Crystal	Case	Theory	Remark	Result
adsorbed layer of atomic nitrogen on TiSi2(131) (C54 phase, Si/Ti-terminated, cell axes a < b < c)	lateral cell area: 1.11 nm²	rev-vdW-DF2	not checked against measurements; the surface itself rearranges; lies above a mixture of thinner and denser layers in rev-vdW-DF2; may be far too high, as forms that rebuild the surface were set aside	average formation energy per adsorbate at a coverage of 15.4 nm⁻², relative to gas-phase N2 -1.14 eV
an adlayer of Me-amd on Ru(10-15)	1.35 nm² cell, Me-amd: N,N'-dimethylacetamidinate	RPBE//rev-vdW-DF2	not checked against measurements	average formation energy ΔE_form per adsorbed species at 0.7 adsorbates/nm², with gaseous CH4, NH3 and H2 as references 4.03 eV; average formation energy ΔE_form per adsorbed species at 1.5 adsorbates/nm², with gaseous CH4, NH3 and H2 as references 4.26 eV; average formation energy ΔE_form per adsorbed species at 2.2 adsorbates/nm², with gaseous CH4, NH3 and H2 as references 4.55 eV; average formation energy ΔE_form per adsorbed species at 3.0 adsorbates/nm², with gaseous CH4, NH3 and H2 as references 4.59 eV; average formation energy ΔE_form per adsorbed species at 3.7 adsorbates/nm², with gaseous CH4, NH3 and H2 as references 5.26 eV